Q: What does r2SCAN give for cubic Fe1 Ga1 Ir1 Nb1 [F4̄3m]?
A: The D(EF) is 0.32 per eV per atom.

Task: estimate the r2SCAN result for orthorhombic In9 Ir4 Mg11 [Cmmm].
Answer: D(EF) 0.32 per eV per atom

Task: estimate the r2SCAN result for Ca2Pd2Ga [Immm].
Answer: D(EF) 0.43 per eV per atom

Q: What does r2SCAN give for Mg6ZnIn12 [R-3]?
A: The D(EF) is 0.42 per eV per atom.

Q: What does r2SCAN give for YbNi4Ga [Cmmm]?
A: The D(EF) is 1.18 per eV per atom.

Q: What does r2SCAN give for AcPd3Au2 [P6/mmm]?
A: The D(EF) is 0.36 per eV per atom.

Task: estimate the r2SCAN result for BaZn2GaAl [I-4m2].
Answer: D(EF) 0.40 per eV per atom

Task: estimate the r2SCAN result for Ti3RuS6 [R-3].
Answer: D(EF) 0.52 per eV per atom

Task: estimate the r2SCAN+U+rVV10 result for monoclinic Cl6 Cs2 Cu2 Tl1 [C2/m].
Answer: D(EF) 0.26 per eV per atom

Q: What does r2SCAN give for tetragonal La2 Mg1 Sc1 [P4mm]?
A: The D(EF) is 0.97 per eV per atom.

Q: What does r2SCAN give for tetragonal Cu2 Fe3 O8 Se2 Sr4 [I4/mmm]?
A: The D(EF) is 0.13 per eV per atom.

Q: What does r2SCAN give for orthorhombic Au4 Cu8 In1 [Pmm2]?
A: The D(EF) is 0.32 per eV per atom.